Calculated properties

With HSE06, we obtain for IrAl3 [Cmcm, no. 63] a calculated band-gap energy of 0.0 eV.
Calculations on a Sn2Si5(100) slab [C2/m, no. 12] (16.4 Å film, hydrogen-capped) with r2SCAN+rVV10 yield a calculated band-gap energy of 0.5 eV.
Calculations on TiMo2Ga2 [P4/mbm, no. 127] with HSE06 yield a calculated band-gap energy of 0.0 eV.
With HSE06, we obtain for Mn3FeNi2 [P4/mmm] a calculated band-gap energy of 0.0 eV.
Calculations on a sheet of Ta2CSeTe [P3m1] (1 layer) with r2SCAN+D3(BJ) yield a calculated band-gap energy of 0.0 eV.
Calculations on the (010) surface of Sr3SeTe2 [Immm] (13.0 Å film) with HSEsol yield a calculated band-gap energy of 2.6 eV.
Calculations on a LaPdGe2Si(100) slab [I4mm, no. 107] (4.4 Å film) with HLE17 yield a calculated band-gap energy of 0.0 eV.
With HSE06, we obtain for an AgAl(100) slab [C2/m, no. 12] (12.2 Å film) a calculated band-gap energy of 0.0 eV.
Calculations on a Sc3Rh4Zn(10-10) slab [R-3m, no. 166] (3.8 Å film) with HISS yield a calculated band-gap energy of 0.0 eV.
With r²SCAN, we obtain for a Ti2TaSn(110) slab [P4/mmm, no. 123] (4.8 Å film) a calculated band-gap energy of 0.0 eV.
With PBEsol, we obtain for NbGeAs [P4/nmm] a calculated band-gap energy of 0.0 eV.
With HSE06+D3(BJ), we obtain for a freestanding sheet of MoReS4 [Pm, no. 6] (2 layers) a calculated band-gap energy of 0.8 eV.